First-principles data

crystal & space group & system & theory & remark & average volume per atom [Å³ per atom] \\
\hline
BeZn3TeS3 & R3m & - & r2SCAN+D4 & - & 20.0 \\
elpasolite K2NaInF6 & - & - & PBEsol+D3 & - & 15.4 \\
CaMgZn2Al & I-4m2 & - & SOGGA & - & 20.2 \\
CaMn2Si2N & I4/mmm & - & GGA-PBEsol & not the ground state & 13.8 \\
ScIrFeGa & F-43m & - & BEEF-vdW & - & 14.7 \\
ScHfMo4 & F-43m & - & r2SCAN+SOC & - & 18.0 \\
Sn6STe5 & C2/m & - & GGA-PBEsol & - & 29.7 \\
PbFCl-type LaSeF & P4/nmm & - & rev-vdW-DF2 & - & 20.8 \\
Zn4SSeTe2 & P3m1 & - & GGA-PBEsol & - & 24.3 \\
BaAuSn2Ge & I4mm & - & vdW-DF3-opt2 & - & 26.4 \\
Ni3In & Pm-3m & - & HSE & doubtful & 12.9 \\
HfTiSn2C4 & P3m1 & - & r²SCAN & - & 15.3 \\
Fe3PbSb2 & P-6m2 & - & GGA-PBEsol & - & 18.1 \\
Ge2As2O & Cmc21 & - & vdW-DF3-opt2 & - & 21.0 \\
Cd3PBrI2 & Pm & +0.75% uniaxial strain along [010] & GGA-PBEsol & - & 34.3 \\
VW & P4/nmm & - & HSE & - & 14.4 \\